Relaxed structures from a DFT study of Cl at the coincidence interface of Cu(111) with O-terminated α-Al2O3(0001)

They can include metastable forms and reference structures, such as a clean host or a free molecule. Learned potentials proposed many of the starting structures, and made any amorphous part.

A periodic cell (Al32ClCu89O60), relaxed in r2SCAN with the first 33 atoms held:
182
Lattice="8.8491 2.1896 0 -6.3208 6.5688 0 -5.0566 1.4597 24.2337" pbc="T T T"
Al -5.668 4.018 20.464
Al -1.266 5.081 20.464
Al -8.868 7.306 20.464
Al -4.425 8.388 20.479
Al -0.605 2.545 20.688
Al 3.775 3.622 20.688
Al -3.803 5.859 20.688
Al 0.632 6.928 20.709
O 2.323 3.228 21.606
O -3.418 7.313 21.606
O -5.859 8.053 21.606
O -2.062 2.115 21.668
O -4.718 2.909 21.668
O -0.275 4.017 21.669
O -2.702 4.812 21.668
O -5.242 5.409 21.669
O -1.436 9.169 21.669
O 1.787 5.976 21.751
O -7.97 6.215 21.751
O -0.77 6.404 21.751
Cu -3.16 3.279 22.769
Cu 0.541 5.309 23.058
Cu -6.769 5.469 23.058
Cu -0.724 7.817 23.058
Cu -5.756 3.238 23.263
Cu -1.898 5.547 23.263
Cu -8.148 7.62 23.263
Cu -0.692 3.242 23.363
Cu 1.855 3.245 23.362
Cu -4.363 5.435 23.363
Cu -5.639 7.639 23.362
Cu -10.747 7.728 23.363
Cu -3.169 7.71 23.362
Cu -3.179 3.256 0.857
Cu 3.102 1.044 1.033
Cu 0.605 1.114 1.049
Cu 1.919 3.241 1.042
Cu -0.671 3.264 1.045
Cu -4.439 5.427 1.048
Cu -1.915 5.413 1.047
Cu 4.423 3.274 1.052
Cu 6.906 3.272 1.056
Cu 0.632 5.442 1.13
Cu 3.171 5.465 1.065
Cu -0.662 7.625 1.128
Cu 1.877 7.653 1.134
Cu -0.666 0.341 3.131
Cu -1.937 2.52 3.08
Cu 0.599 2.53 3.095
Cu 3.139 2.495 3.086
Cu 5.665 2.507 3.129
Cu -3.208 4.666 3.069
Cu -0.679 4.7 3.116
Cu 1.885 4.693 3.131
Cu 4.415 4.692 3.092
Cu -4.478 6.881 3.088
Cu -1.951 6.869 3.111
Cu 3.128 6.879 3.145
Cu 0.603 6.884 3.17
Cu 1.847 1.761 5.12
Cu 4.39 1.756 5.148
Cu -1.962 3.935 5.149
Cu -3.227 6.114 5.127
Cu -0.668 1.771 5.167
Cu -4.473 3.916 5.18
Cu 3.127 3.937 5.154
Cu 5.666 3.94 5.168
Cu 0.557 3.975 5.152
Cu -5.732 6.127 5.181
Cu -0.692 6.143 5.172
Cu 1.849 6.122 5.218
Cu 0.614 8.332 5.19
Cu 1.754 3.238 7.128
Cu -3.213 7.571 7.138
Cu 0.598 0.999 7.203
Cu -0.719 3.197 7.233
Cu 4.393 3.204 7.207
Cu -4.471 5.333 7.222
Cu -1.968 5.342 7.172
Cu -0.646 7.61 7.204
Cu -1.903 1.007 7.259
Cu -3.223 3.163 7.253
Cu 3.08 5.349 7.278
Cu 0.529 5.418 7.276
Cu 1.867 7.555 7.273
Cu 2.879 2.619 9.042
Cu -1.869 6.706 9.082
Cu -4.434 6.767 9.182
Cu 0.476 2.349 9.281
Cu -1.979 2.43 9.346
Cu 5.725 2.527 9.287
Cu -3.155 4.615 9.32
Cu -0.694 4.591 9.349
Cu 4.332 4.677 9.341
Cu -6.921 6.735 9.339
Cu -5.707 4.59 9.363
Cu 1.709 4.663 9.358
Cu 0.602 6.858 9.387
Cl -2.367 8.216 10.641
Cu -0.998 1.307 11.383
Cu -1.718 3.742 11.422
Cu -4.287 4.31 11.405
Cu 0.335 5.472 11.447
Cu 2.033 7.403 11.447
Cu -3.442 1.958 11.478
Cu 0.976 3.105 11.477
Cu 2.868 4.629 11.451
Cu -2.542 6.139 11.481
Cu -5.07 6.899 11.485
Cu -0.388 8.093 11.604
O 0.445 1.615 12.781
O 4.93 2.732 12.835
O -4.683 2.893 12.84
O 2.442 3.266 12.799
O -0.281 4.005 12.824
O -2.747 4.798 12.849
O -5.209 5.402 12.824
O 1.688 5.949 12.824
O -0.749 6.529 12.802
O -3.518 7.18 12.812
O -1.981 2.188 12.86
O -7.821 6.185 12.881
Al -5.7 4.009 13.849
Al -1.256 5.137 13.837
Al -4.366 8.413 13.781
Al -8.81 7.34 13.876
Al 3.819 3.641 14.041
Al -0.599 2.588 14.075
Al -3.81 5.845 14.076
Al 0.638 6.942 14.078
O 0.929 2.854 15.03
O -2.255 6.136 15.045
O -4.811 7.04 15.04
O -3.023 8.747 15.024
O -3.512 1.761 15.073
O -1.632 3.755 15.055
O -4.308 4.376 15.055
O 2.795 4.834 15.051
O -6.681 5.033 15.066
O 0.123 5.476 15.057
O -7.446 7.679 15.066
O -0.363 8.131 15.064
Al -3.15 3.297 15.939
Al 1.278 4.384 15.932
Al -6.31 6.575 15.942
Al -1.885 7.672 15.934
Al -5.682 4.015 16.405
Al -1.255 5.116 16.4
Al -8.842 7.307 16.416
Al -4.419 8.396 16.374
O 2.248 3.371 17.24
O -3.252 7.326 17.239
O -5.926 7.922 17.249
O -2.177 2.282 17.264
O -4.517 2.949 17.263
O -0.092 4.046 17.255
O -2.766 4.641 17.256
O -5.343 5.557 17.26
O 1.658 5.734 17.268
O -7.68 6.232 17.272
O -0.912 6.655 17.266
O -1.499 9.015 17.262
Al -0.62 2.556 18.13
Al 3.793 3.648 18.129
Al -3.788 5.846 18.128
Al 0.637 6.934 18.144
Al -3.157 3.284 18.594
Al 1.271 4.375 18.596
Al -6.316 6.573 18.6
Al -1.898 7.662 18.597
O 0.752 2.87 19.435
O -4.754 6.875 19.435
O -2.944 8.861 19.433
O -3.676 1.787 19.465
O -1.604 3.583 19.464
O -4.195 4.479 19.464
O 2.822 4.698 19.46
O -6.835 5.078 19.492
O 0.235 5.567 19.491
O -2.394 6.153 19.459
O -7.376 7.754 19.462
O -0.347 7.958 19.491

A periodic cell (Al32ClCu89O60), relaxed in r2SCAN with the first 33 atoms held:
182
Lattice="8.8491 2.1896 0 -6.3208 6.5688 0 -5.0566 1.4597 24.2337" pbc="T T T"
Al -5.668 4.018 20.464
Al -1.266 5.081 20.464
Al -8.868 7.306 20.464
Al -4.425 8.388 20.479
Al -0.605 2.545 20.688
Al 3.775 3.622 20.688
Al -3.803 5.859 20.688
Al 0.632 6.928 20.709
O 2.323 3.228 21.606
O -3.418 7.313 21.606
O -5.859 8.053 21.606
O -2.062 2.115 21.668
O -4.718 2.909 21.668
O -0.275 4.017 21.669
O -2.702 4.812 21.668
O -5.242 5.409 21.669
O -1.436 9.169 21.669
O 1.787 5.976 21.751
O -7.97 6.215 21.751
O -0.77 6.404 21.751
Cu -3.16 3.279 22.769
Cu 0.541 5.309 23.058
Cu -6.769 5.469 23.058
Cu -0.724 7.817 23.058
Cu -5.756 3.238 23.263
Cu -1.898 5.547 23.263
Cu -8.148 7.62 23.263
Cu -0.692 3.242 23.363
Cu 1.855 3.245 23.362
Cu -4.363 5.435 23.363
Cu -5.639 7.639 23.362
Cu -10.747 7.728 23.363
Cu -3.169 7.71 23.362
Cu -3.119 3.33 0.854
Cu 0.672 1.187 1.022
Cu -0.618 3.332 1.05
Cu 1.977 3.314 1.046
Cu 4.479 3.341 1.044
Cu 3.235 5.538 1.043
Cu 3.164 1.111 1.052
Cu 6.959 3.342 1.06
Cu -4.377 5.5 1.05
Cu -1.855 5.49 1.059
Cu 0.69 5.512 1.122
Cu -0.607 7.699 1.131
Cu 1.935 7.725 1.125
Cu -0.559 0.475 3.116
Cu 3.254 2.635 3.096
Cu -1.829 2.663 3.086
Cu 0.714 2.66 3.083
Cu 5.77 2.651 3.143
Cu -3.084 4.829 3.08
Cu -0.553 4.84 3.117
Cu 2.009 4.832 3.108
Cu 4.54 4.843 3.065
Cu -4.371 7.026 3.094
Cu -1.835 7.019 3.129
Cu 3.252 7.024 3.122
Cu 0.719 7.028 3.154
Cu -0.514 1.961 5.144
Cu 2.011 1.968 5.138
Cu -1.775 4.165 5.148
Cu 0.76 4.156 5.134
Cu 3.318 4.15 5.132
Cu -3.074 6.361 5.145
Cu 4.546 1.969 5.191
Cu -4.269 4.159 5.151
Cu 5.831 4.163 5.184
Cu -5.579 6.333 5.172
Cu 2.038 6.332 5.156
Cu -0.524 6.356 5.156
Cu 0.758 8.527 5.198
Cu 0.797 1.25 7.198
Cu -0.467 3.439 7.169
Cu 2.076 3.48 7.16
Cu -4.27 5.67 7.25
Cu -1.818 5.719 7.151
Cu 0.772 5.67 7.154
Cu 3.4 5.674 7.161
Cu 2.067 7.801 7.245
Cu -3.014 7.894 7.231
Cu -1.712 1.247 7.259
Cu -2.95 3.486 7.258
Cu 4.631 3.494 7.251
Cu -0.486 7.851 7.262
Cu -0.678 5.029 9.031
Cu 2.209 5.075 9.062
Cu 0.864 2.677 9.172
Cu -1.666 2.677 9.306
Cu 3.402 2.893 9.275
Cu 4.666 5.019 9.335
Cu -6.653 7.079 9.309
Cu -4.129 7.202 9.317
Cu 0.801 7.201 9.29
Cu -1.726 7.254 9.347
Cu 5.923 2.772 9.398
Cu -5.462 4.999 9.35
Cu -2.998 4.969 9.361
Cl 0.709 4.704 10.644
Cu -1.264 1.076 11.39
Cu 5.12 3.92 11.431
Cu -4.267 4.34 11.395
Cu -2.299 6.128 11.448
Cu 2.051 7.377 11.448
Cu -0.49 7.824 11.436
Cu -1.979 3.554 11.522
Cu 2.755 4.733 11.532
Cu -5.05 6.853 11.47
Cu -2.936 8.521 11.458
Cu 0.603 2.786 11.633
O 2.373 3.156 12.78
O -2.772 4.8 12.836
O -5.199 5.39 12.834
O 1.71 5.947 12.799
O -0.792 6.469 12.789
O -3.518 7.196 12.816
O 0.925 8.311 12.79
O -1.526 9.147 12.845
O -2.102 2.076 12.86
O -0.394 3.837 12.878
O 4.142 5.017 12.857
O -5.972 8.007 12.906
Al -1.258 5.075 13.81
Al -5.712 3.988 13.854
Al -8.903 7.23 13.852
Al -4.455 8.35 13.856
Al 0.607 6.867 14.014
Al -0.696 2.507 14.121
Al 3.758 3.597 14.069
Al -3.81 5.803 14.077
O 2.751 4.793 15.045
O 0.097 5.421 15.034
O -2.277 6.089 15.045
O -0.398 8.06 15.047
O -3.56 1.698 15.066
O 0.873 2.798 15.064
O -1.686 3.709 15.076
O -4.336 4.334 15.056
O -6.716 4.996 15.056
O -4.828 6.979 15.063
O -7.512 7.601 15.069
O -3.074 8.706 15.054
Al -3.192 3.246 15.944
Al 1.239 4.346 15.936
Al -6.345 6.527 15.945
Al -1.912 7.625 15.933
Al -5.715 3.986 16.404
Al -1.291 5.078 16.39
Al -8.866 7.264 16.408
Al -4.444 8.363 16.41
O -2.204 2.245 17.263
O -4.544 2.92 17.257
O 2.225 3.346 17.252
O -0.118 4.022 17.256
O -2.794 4.609 17.262
O -5.367 5.525 17.264
O 1.632 5.706 17.265
O -7.704 6.2 17.275
O -0.933 6.62 17.262
O -3.271 7.295 17.251
O -5.957 7.89 17.254
O -1.521 8.982 17.259
Al -0.644 2.534 18.131
Al 3.778 3.624 18.131
Al -3.808 5.819 18.132
Al 0.615 6.908 18.143
Al -3.169 3.269 18.593
Al 1.259 4.36 18.599
Al -6.332 6.555 18.604
Al -1.909 7.643 18.599
O 0.743 2.857 19.433
O -4.765 6.863 19.435
O -2.949 8.85 19.436
O -3.684 1.774 19.463
O -1.613 3.572 19.465
O -4.202 4.467 19.466
O 2.814 4.689 19.46
O -6.843 5.064 19.493
O 0.229 5.557 19.491
O -2.402 6.14 19.462
O -7.383 7.743 19.464
O -0.356 7.947 19.491

A periodic cell (Al32ClCu90O60), relaxed in r2SCAN with the first 33 atoms held:
183
Lattice="8.8491 2.1896 0 -6.3208 6.5688 0 -5.0566 1.4597 24.2337" pbc="T T T"
Al -5.668 4.018 20.464
Al -1.266 5.081 20.464
Al -8.868 7.306 20.464
Al -4.425 8.388 20.479
Al -0.605 2.545 20.688
Al 3.775 3.622 20.688
Al -3.803 5.859 20.688
Al 0.632 6.928 20.709
O 2.323 3.228 21.606
O -3.418 7.313 21.606
O -5.859 8.053 21.606
O -2.062 2.115 21.668
O -4.718 2.909 21.668
O -0.275 4.017 21.669
O -2.702 4.812 21.668
O -5.242 5.409 21.669
O -1.436 9.169 21.669
O 1.787 5.976 21.751
O -7.97 6.215 21.751
O -0.77 6.404 21.751
Cu -3.16 3.279 22.769
Cu 0.541 5.309 23.058
Cu -6.769 5.469 23.058
Cu -0.724 7.817 23.058
Cu -5.756 3.238 23.263
Cu -1.898 5.547 23.263
Cu -8.148 7.62 23.263
Cu -0.692 3.242 23.363
Cu 1.855 3.245 23.362
Cu -4.363 5.435 23.363
Cu -5.639 7.639 23.362
Cu -10.747 7.728 23.363
Cu -3.169 7.71 23.362
Cu -3.162 3.28 0.842
Cu 0.624 1.136 1.034
Cu 3.122 1.062 1.033
Cu -0.652 3.288 1.042
Cu 1.939 3.261 1.034
Cu 4.44 3.291 1.041
Cu 6.92 3.297 1.049
Cu -4.423 5.449 1.042
Cu -1.897 5.433 1.049
Cu 3.189 5.487 1.049
Cu 0.649 5.464 1.127
Cu -0.647 7.644 1.127
Cu 1.89 7.677 1.127
Cu -0.643 0.387 3.114
Cu 3.175 2.532 3.074
Cu -1.906 2.577 3.059
Cu 0.64 2.571 3.074
Cu 5.7 2.55 3.116
Cu -3.179 4.716 3.059
Cu -0.639 4.749 3.117
Cu 1.926 4.735 3.114
Cu 4.454 4.734 3.058
Cu -4.447 6.925 3.074
Cu -1.915 6.906 3.115
Cu 3.156 6.919 3.117
Cu 0.632 6.929 3.172
Cu -0.625 1.848 5.123
Cu 1.9 1.819 5.11
Cu 4.447 1.814 5.131
Cu -4.433 3.962 5.131
Cu -1.927 4.042 5.131
Cu 0.631 4.029 5.129
Cu 3.187 3.991 5.123
Cu 5.738 4.022 5.131
Cu -5.7 6.185 5.13
Cu -3.184 6.186 5.123
Cu -0.647 6.206 5.198
Cu 1.901 6.179 5.197
Cu 0.651 8.399 5.198
Cu 0.642 1.062 7.137
Cu 1.879 3.286 7.136
Cu 4.533 3.312 7.123
Cu -0.707 3.35 7.123
Cu -4.443 5.361 7.124
Cu -3.135 7.672 7.137
Cu -3.155 3.278 7.23
Cu 3.15 5.402 7.25
Cu 0.591 5.471 7.244
Cu 1.921 7.615 7.244
Cu -0.601 7.696 7.245
Cu -1.827 1.107 7.251
Cu -1.94 5.513 7.252
Cu 0.371 2.641 9.029
Cu 3.383 2.733 9.031
Cu -4.364 6.648 9.032
Cu -1.952 2.504 9.345
Cu -3.085 4.704 9.346
Cu 1.781 4.741 9.273
Cu 4.425 4.814 9.344
Cu -6.888 6.819 9.273
Cu 0.638 6.927 9.327
Cu -1.825 7.03 9.276
Cu 5.784 2.594 9.368
Cu -5.687 4.638 9.367
Cu -0.709 4.79 9.368
Cl 1.901 1.818 10.367
Cu -1.115 1.129 11.427
Cu -3.493 1.875 11.439
Cu -1.776 3.69 11.439
Cu -4.206 4.27 11.439
Cu 2.811 4.772 11.427
Cu 0.346 5.52 11.41
Cu -2.321 6.121 11.428
Cu 1.999 7.38 11.409
Cu -0.439 7.88 11.409
Cu 0.687 3.193 11.569
Cu -5.009 6.652 11.571
Cu -2.625 8.748 11.572
O 0.399 1.594 12.789
O 2.453 3.229 12.789
O 1.686 5.922 12.83
O -0.765 6.519 12.829
O -3.479 7.202 12.791
O 0.978 8.343 12.829
O -2.035 2.158 12.858
O -4.691 2.866 12.859
O -0.308 3.993 12.9
O -2.751 4.812 12.859
O -5.203 5.391 12.901
O -1.438 9.211 12.901
Al -4.423 8.388 13.797
Al -5.701 3.984 13.862
Al -1.278 5.127 13.861
Al -8.819 7.294 13.861
Al -0.634 2.557 14.086
Al 3.802 3.642 14.086
Al -3.797 5.827 14.087
Al 0.633 6.928 14.068
O 0.91 2.84 15.039
O -4.814 7.023 15.039
O -3.046 8.732 15.039
O -3.517 1.737 15.074
O -1.645 3.739 15.073
O -4.316 4.36 15.074
O 2.777 4.819 15.064
O -6.692 5.015 15.067
O 0.11 5.469 15.067
O -2.265 6.125 15.064
O -7.462 7.65 15.064
O -0.369 8.11 15.067
Al -3.16 3.279 15.948
Al 1.258 4.373 15.942
Al -6.316 6.558 15.942
Al -1.893 7.664 15.942
Al -5.69 4.006 16.414
Al -1.265 5.107 16.414
Al -8.845 7.293 16.414
Al -4.424 8.388 16.383
O 2.24 3.364 17.247
O -3.258 7.318 17.247
O -5.934 7.913 17.247
O -2.183 2.269 17.266
O -4.523 2.938 17.266
O -0.099 4.038 17.262
O -2.774 4.63 17.266
O -5.348 5.55 17.263
O 1.651 5.725 17.273
O -7.684 6.222 17.273
O -0.919 6.647 17.273
O -1.504 9.007 17.263
Al -0.626 2.547 18.133
Al 3.788 3.64 18.133
Al -3.793 5.839 18.133
Al 0.633 6.928 18.147
Al -3.16 3.279 18.598
Al 1.268 4.37 18.602
Al -6.32 6.568 18.602
Al -1.901 7.657 18.602
O 0.75 2.865 19.435
O -4.757 6.872 19.435
O -2.945 8.858 19.435
O -3.678 1.782 19.465
O -1.605 3.579 19.465
O -4.198 4.475 19.465
O 2.821 4.695 19.462
O -6.837 5.074 19.493
O 0.233 5.565 19.492
O -2.396 6.149 19.462
O -7.377 7.75 19.462
O -0.349 7.955 19.493

A slab (Al32ClCu89O60), relaxed in r2SCAN with the first 33 atoms held:
182
Lattice="8.8491 2.1896 0 -6.3208 6.5688 0 0 0 36.83" pbc="T T F"
Al 1.896 1.819 15.084
Al 6.302 2.927 15.069
Al -1.266 5.081 15.069
Al 3.181 6.208 15.069
Al -0.605 2.545 15.293
Al 3.775 3.622 15.293
Al -3.803 5.859 15.293
Al 0.632 6.928 15.314
O 2.903 0.744 16.211
O 0.462 1.484 16.211
O 2.323 3.228 16.211
O 4.885 2.6 16.274
O -0.275 4.017 16.274
O 6.787 4.305 16.273
O -2.702 4.812 16.273
O 4.131 5.099 16.273
O 3.607 7.599 16.274
O 7.2 1.836 16.356
O 1.787 5.976 16.356
O -0.77 6.404 16.356
Cu 5.689 5.469 17.374
Cu 0.541 5.309 17.663
Cu 2.08 7.659 17.663
Cu -0.724 7.817 17.663
Cu 7.022 3.241 17.867
Cu 3.093 5.428 17.867
Cu -1.898 5.547 17.867
Cu 0.682 1.07 17.967
Cu 3.152 1.141 17.967
Cu -0.692 3.242 17.968
Cu 1.855 3.245 17.967
Cu 4.423 3.349 17.968
Cu -4.363 5.435 17.968
O -3.718 4.334 6.498
O 4.138 5.764 7.091
O -0.111 5.979 7.245
O 0.677 1.385 7.349
O -0.789 3.369 7.272
O 3.117 3.211 7.376
O 1.3 5.551 7.427
O -4.463 6.942 7.357
O 0.825 8.274 7.449
O -1.96 2.461 7.487
O 4.543 2.614 7.468
O -2.943 5.09 7.489
Al 6.335 3.03 8.122
Al 2.84 6.123 8.248
Al 2.048 1.954 8.283
Al -1.262 4.922 8.252
Al 0.494 7.05 8.675
Al -0.567 2.43 8.819
Al -3.872 5.898 8.85
Al 3.883 3.585 8.969
O 0.989 2.91 9.516
O -2.222 6.159 9.515
O 2.163 7.228 9.519
O 5.421 4.006 9.583
O 2.784 4.835 9.562
O 4.498 6.565 9.631
O 5.855 1.594 9.674
O 3.26 2.112 9.69
O 7.698 3.22 9.66
O -1.606 3.739 9.665
O 0.093 5.467 9.655
O 1.492 0.487 9.776
Al -3.138 3.328 10.53
Al 1.254 4.404 10.527
Al -1.887 7.624 10.58
Al 2.509 8.733 10.559
Al 6.323 2.909 10.941
Al -1.232 5.105 10.945
Al 3.184 6.213 10.945
Al 1.89 1.796 11.012
O -2.187 2.271 11.835
O 4.815 2.453 11.843
O 2.251 3.375 11.804
O -0.086 4.031 11.837
O -2.766 4.653 11.816
O 4.327 5.122 11.806
O 1.668 5.741 11.812
O 1.156 8.4 11.842
O 0.368 1.359 11.855
O -0.919 6.632 11.86
O -3.247 7.306 11.862
O 3.488 7.73 11.853
Al -0.641 2.555 12.737
Al 3.795 3.647 12.731
Al -3.795 5.828 12.739
Al 0.637 6.923 12.738
Al 8.843 2.192 13.208
Al 1.269 4.367 13.193
Al 5.692 5.463 13.181
Al -1.899 7.656 13.215
O 3.371 2.294 14.024
O 0.75 2.866 14.025
O -1.606 3.583 14.047
O -4.197 4.47 14.043
O 2.824 4.699 14.038
O -4.758 6.869 14.027
O -1.065 1.185 14.055
O 5.17 3.974 14.052
O 0.236 5.565 14.072
O -2.396 6.144 14.059
O 2.011 7.26 14.08
O -0.345 7.955 14.081
Cu 0.633 6.928 19.707
Cu -1.93 2.522 19.894
Cu 5.696 2.531 19.9
Cu 8.221 2.515 19.907
Cu -3.122 4.722 19.892
Cu -0.619 4.753 19.899
Cu 1.867 4.752 19.905
Cu 4.42 4.779 19.896
Cu -1.868 6.946 19.905
Cu 3.143 6.93 19.9
Cu 0.619 2.539 19.975
Cu 3.159 2.566 19.977
Cu -4.406 6.921 19.976
Cu 6.944 1.796 21.941
Cu -0.614 6.197 21.942
Cu 1.885 6.21 21.943
Cu -0.646 1.798 21.985
Cu 1.894 1.815 22.018
Cu 4.426 1.814 21.99
Cu -1.889 3.994 21.955
Cu 0.631 4.008 21.989
Cu 3.154 4.029 21.986
Cu 5.674 4.003 21.962
Cu -5.689 6.192 21.99
Cu -3.14 6.189 21.987
Cu 4.43 6.209 21.959
Cu -0.638 3.268 24.033
Cu 1.897 3.277 24.047
Cu 4.416 3.274 24.042
Cu 6.942 3.26 24.026
Cu -4.426 5.46 24.045
Cu -1.89 5.456 24.024
Cu 0.633 5.465 24.03
Cu 3.157 5.476 24.032
Cu 5.687 5.461 24.025
Cu -0.635 7.644 24.035
Cu 1.89 7.653 24.033
Cu 0.623 1.08 24.055
Cu 3.161 1.078 24.051
Cu -1.902 2.53 26.088
Cu 0.622 2.544 26.096
Cu 3.156 2.538 26.111
Cu 5.683 2.538 26.091
Cu 8.21 2.537 26.113
Cu -3.166 4.724 26.091
Cu -0.639 4.734 26.093
Cu 1.893 4.737 26.096
Cu 4.422 4.736 26.096
Cu -4.434 6.915 26.099
Cu -1.9 6.916 26.108
Cu 0.631 6.919 26.095
Cu 3.149 6.924 26.115
Cu 1.872 1.794 28.14
Cu -1.909 3.982 28.132
Cu 0.619 3.992 28.136
Cu 3.153 4.011 28.141
Cu -3.175 6.174 28.14
Cu -0.642 1.775 28.187
Cu 4.44 1.813 28.168
Cu 6.961 1.804 28.167
Cu 5.69 3.979 28.16
Cu -5.715 6.178 28.206
Cu -0.61 6.193 28.17
Cu 1.896 6.202 28.196
Cu 4.387 6.208 28.181
Cu -4.367 6.955 30.14
Cu 0.638 2.544 30.162
Cu -1.908 2.583 30.173
Cu 3.152 2.555 30.185
Cu 5.676 2.558 30.239
Cu -3.152 4.731 30.162
Cu -0.632 4.708 30.188
Cu 1.881 4.7 30.16
Cu 4.414 4.723 30.15
Cu -1.918 6.896 30.178
Cu 0.62 6.88 30.234
Cl 7.087 1.853 31.869

A slab (Al32Cu90O60), relaxed in r2SCAN with the first 33 atoms held:
182
Lattice="8.8491 2.1896 0 -6.3208 6.5688 0 0 0 36.83" pbc="T T F"
Al 1.896 1.819 15.084
Al 6.302 2.927 15.069
Al -1.266 5.081 15.069
Al 3.181 6.208 15.069
Al -0.605 2.545 15.293
Al 3.775 3.622 15.293
Al -3.803 5.859 15.293
Al 0.632 6.928 15.314
O 2.903 0.744 16.211
O 0.462 1.484 16.211
O 2.323 3.228 16.211
O 4.885 2.6 16.274
O -0.275 4.017 16.274
O 6.787 4.305 16.273
O -2.702 4.812 16.273
O 4.131 5.099 16.273
O 3.607 7.599 16.274
O 7.2 1.836 16.356
O 1.787 5.976 16.356
O -0.77 6.404 16.356
Cu 5.689 5.469 17.374
Cu 0.541 5.309 17.663
Cu 2.08 7.659 17.663
Cu -0.724 7.817 17.663
Cu 7.022 3.241 17.867
Cu 3.093 5.428 17.867
Cu -1.898 5.547 17.867
Cu 0.682 1.07 17.967
Cu 3.152 1.141 17.967
Cu -0.692 3.242 17.968
Cu 1.855 3.245 17.967
Cu 4.423 3.349 17.968
Cu -4.363 5.435 17.968
O -3.719 4.333 6.498
O 4.138 5.762 7.092
O -0.112 5.979 7.246
O 0.677 1.385 7.35
O -0.789 3.369 7.272
O 3.117 3.21 7.376
O 1.299 5.552 7.426
O -4.464 6.941 7.358
O 0.824 8.275 7.448
O -1.96 2.461 7.487
O 4.543 2.614 7.468
O -2.944 5.09 7.49
Al 6.334 3.031 8.121
Al 2.84 6.123 8.248
Al 2.047 1.953 8.284
Al -1.262 4.922 8.252
Al 0.494 7.05 8.675
Al -0.567 2.43 8.819
Al -3.872 5.898 8.85
Al 3.883 3.585 8.969
O 0.989 2.91 9.517
O -2.222 6.159 9.515
O 2.163 7.228 9.519
O 5.42 4.006 9.583
O 2.784 4.835 9.562
O 4.498 6.565 9.632
O 5.854 1.594 9.675
O 3.26 2.112 9.69
O 7.698 3.22 9.66
O -1.606 3.739 9.666
O 0.093 5.467 9.655
O 1.493 0.487 9.777
Al -3.138 3.327 10.53
Al 1.254 4.404 10.527
Al -1.887 7.624 10.58
Al 2.509 8.733 10.559
Al 6.323 2.909 10.941
Al -1.232 5.105 10.945
Al 3.184 6.213 10.945
Al 1.89 1.796 11.012
O 4.815 2.453 11.843
O 2.251 3.375 11.804
O -0.086 4.031 11.837
O 6.662 4.461 11.835
O -2.766 4.653 11.816
O 4.327 5.122 11.806
O 1.668 5.741 11.813
O 1.156 8.4 11.842
O 0.368 1.359 11.855
O -0.919 6.632 11.86
O -3.247 7.306 11.862
O 3.488 7.73 11.853
Al -0.641 2.555 12.737
Al 3.795 3.647 12.731
Al -3.796 5.828 12.739
Al 0.637 6.923 12.738
Al 8.843 2.192 13.208
Al 1.269 4.367 13.193
Al 5.692 5.463 13.181
Al -1.899 7.656 13.216
O 3.371 2.294 14.024
O 0.75 2.866 14.025
O -1.606 3.583 14.047
O -4.197 4.47 14.043
O 2.824 4.699 14.038
O -4.758 6.868 14.027
O -1.065 1.185 14.055
O 5.17 3.974 14.052
O 0.236 5.565 14.072
O -2.396 6.144 14.059
O 2.011 7.26 14.08
O -0.345 7.955 14.082
Cu 0.635 6.928 19.707
Cu -1.928 2.523 19.894
Cu 5.698 2.531 19.901
Cu 8.222 2.515 19.905
Cu -3.12 4.724 19.895
Cu -0.617 4.753 19.899
Cu 1.869 4.753 19.905
Cu 4.422 4.78 19.894
Cu -1.866 6.947 19.905
Cu 3.144 6.931 19.9
Cu 0.621 2.538 19.976
Cu 3.161 2.567 19.977
Cu -4.405 6.923 19.976
Cu 6.949 1.797 21.942
Cu -0.61 6.199 21.942
Cu 1.888 6.211 21.942
Cu -0.644 1.799 21.984
Cu 1.899 1.817 22.019
Cu 4.43 1.816 21.991
Cu -1.885 3.995 21.958
Cu 0.635 4.01 21.987
Cu 3.158 4.029 21.987
Cu 5.677 4.005 21.959
Cu -5.687 6.194 21.988
Cu -3.136 6.192 21.987
Cu 4.434 6.209 21.959
Cu -0.631 3.266 24.033
Cu 1.9 3.278 24.049
Cu 4.423 3.274 24.041
Cu 6.945 3.261 24.025
Cu -4.422 5.462 24.041
Cu -1.886 5.456 24.025
Cu 0.638 5.465 24.03
Cu 3.161 5.476 24.032
Cu 5.69 5.46 24.027
Cu -0.629 7.644 24.034
Cu 1.894 7.65 24.034
Cu 0.629 1.08 24.05
Cu 3.165 1.079 24.053
Cu -1.897 2.534 26.086
Cu 0.634 2.543 26.099
Cu 3.161 2.544 26.106
Cu 5.69 2.536 26.097
Cu 8.218 2.536 26.101
Cu -3.162 4.728 26.095
Cu -0.633 4.729 26.09
Cu 1.899 4.739 26.102
Cu 4.423 4.737 26.095
Cu -4.428 6.916 26.108
Cu -1.897 6.914 26.1
Cu 0.636 6.917 26.099
Cu 3.16 6.922 26.115
Cu -1.901 3.986 28.146
Cu 5.687 3.995 28.145
Cu -0.632 6.178 28.148
Cu -0.631 1.804 28.15
Cu 1.89 1.803 28.152
Cu 4.423 1.802 28.152
Cu 6.96 1.798 28.159
Cu 0.627 3.997 28.151
Cu 3.158 4.004 28.16
Cu -5.691 6.161 28.199
Cu -3.171 6.175 28.16
Cu 1.913 6.193 28.196
Cu 4.405 6.192 28.192
Cu -1.902 2.543 30.205
Cu 0.626 2.528 30.208
Cu 3.163 2.541 30.208
Cu 5.692 2.53 30.205
Cu 8.202 2.559 30.178
Cu -3.136 4.725 30.175
Cu -0.626 4.724 30.205
Cu 1.882 4.701 30.179
Cu 4.435 4.7 30.174
Cu -4.41 6.936 30.178
Cu -1.904 6.915 30.206
Cu 0.605 6.916 30.176
